(100)-oriented inverse spinel CuGa₂O₄ surface (space group No. 74), half a plane of CuO₂ termination above Ga₂O₂, from the bulk band edges / DFT-HSE06 / electron affinity: 4.4 eV
(010)-oriented Cu₃Ga₂(SeO₃)₆ surface (space group No. 14), half a plane of O termination above Se (out of Se₂O), O, O (out of 4 O), 2 Ga (out of CuGa₂) and 4 O, from the bulk band edges / DFT-r2SCAN / electron affinity: 5.7 eV